Within HSE06, BaIr2 (space group #191) is found to have a calculated energy gap of 0.00 eV.

Within r2SCAN+rVV10, MgIn2Te2Se2 (space group C2) is found to have a calculated energy gap of 1.54 eV.

C16H12ClNOS (space group P-1) was studied in HSE06, where its calculated energy gap equals 3.80 eV.

C18H17BrOTi (space group P-1) was studied in HSE06, where its calculated energy gap equals 3.41 eV.

Within r2SCAN, LaFeCoB2 (space group #119) is found to have a calculated energy gap of 0.00 eV.

Within HSE06, Sr2PdGe (space group Amm2) is found to have a calculated energy gap of 0.00 eV.

Within HSE06, CaNi4GeP2 (space group #123) is found to have a calculated energy gap of 0.00 eV.

RuPt3 (space group #123) was studied in r2SCAN, where its calculated energy gap equals 0.00 eV.

RbCu2SbBr6 (space group #148) was studied in HSE06, where its calculated energy gap equals 3.00 eV.

Sc4NS (space group C2/m) was studied in HSE06, where its calculated energy gap equals 0.00 eV.

Within r2SCAN, Pb2Cu(PO4)2 (space group #12) is found to have a calculated energy gap of 1.89 eV.

Within HSE06, PtI3 (space group #15) is found to have a calculated energy gap of 1.00 eV.

LiCeCuS3 (space group #11) was studied in r2SCAN, where its calculated energy gap equals 0.40 eV.

Within r2SCAN+rVV10, Rb4NaTl3I8 (space group R-3m) is found to have a calculated energy gap of 3.54 eV.

Within HSE06, Tl2S (space group #157) is found to have a calculated energy gap of 1.35 eV. Experiment gives Tl2S (R-3) a band gap of 1.0 eV (approximate).

CsRbTlF3 (space group #11) was studied in HSE06, where its calculated energy gap equals 4.34 eV.

Within HSE06, KAcTeSe (space group #160) is found to have a calculated energy gap of 2.68 eV.

Within HSE06, LiNi2AtO6 (space group R3) is found to have a calculated energy gap of 1.67 eV.

Within r2SCAN, Ba3UO6 (space group #14) is found to have a calculated energy gap of 2.43 eV.

Within HSE06, FeVO4-I is found to have a calculated energy gap of 3.58 eV. Experiment gives it a band gap of 2.1 eV (phase I).

Pu2SeCl2 (space group #166) was studied in HSE06, where its calculated energy gap equals 0.00 eV.

RaBiO3 (space group C2/m) was studied in r2SCAN, where its calculated energy gap equals 0.10 eV.

Within HSE06, LiRh4In3 (space group #139) is found to have a calculated energy gap of 0.00 eV.

Within r2SCAN+rVV10, C12H12BrP (space group C2/m) is found to have a calculated energy gap of 3.18 eV.